- Si, substitutional Au adjacent to an O interstitial defect, in the q = -1 charge state: r²SCAN (remark: such values missed their lab check; one k-point can split like atoms by about 0.3 eV; the frozen core may make Si's shifts 10 to 20% too large) ΔE_B(Si 2p) relative to the perfect crystal (initial state, mean of 2 atoms 4.1 Å from the defect centre) -0.45 eV, initial-state Si 2p core-level binding energy shift relative to the pristine crystal, averaged over 2 atoms at 4.7 Å from the defect center (lower value of 2 inequivalent site types at that distance) -0.36 eV, initial-state Si 2p core-level binding energy shift relative to the pristine crystal for an atom 4.7 Å from the defect center (higher value of 2 inequivalent site types at that distance) -0.26 eV, Si 2p XPS binding energy shift from the pristine host (initial-state approximation, one atom 4.9 Å away from the defect center) -0.10 eV
- α-quartz SiO2, B substitutional on Si adjacent to a Na interstitial defect, in the q = 0 charge state: r²SCAN (remark: such values missed their lab check) Si 2p XPS binding energy shift from the pristine host (initial-state approximation, one atom 4.1 Å away from the defect center) 0.48 eV
- 4H-SiC, Cl substitutional on C adjacent to a F interstitial defect, 4H structure, charge state +2, at the carbon site coordinated by 4 silicon atoms at 1.89 Å: r²SCAN (remark: such values missed their lab check; the frozen core may make Si's shifts 10 to 20% too large) ΔE_B(Si 2p) relative to the perfect crystal (initial state, mean of 2 atoms 1.9 Å from the defect centre) 1.86 eV, initial-state Si 2p core-level binding-energy shift relative to the perfect crystal (single atom 2.8 Å from the defect center, lower value of the 2 inequivalent sites at that distance) 1.06 eV, initial-state Si 2p core-level binding energy shift relative to the pristine crystal for an atom 2.8 Å from the defect center (higher value of 2 inequivalent site types at that distance) 1.61 eV, Si 2p XPS binding energy shift from the pristine host (initial-state approximation, one atom 2.9 Å away from the defect center) 1.69 eV, Si 2p XPS binding energy shift from the pristine host (initial-state approximation, one atom 3.0 Å away from the defect center) 0.81 eV, Si 2p XPS binding energy shift from the pristine host (initial-state approximation, one atom 3.8 Å away from the defect center) 0.63 eV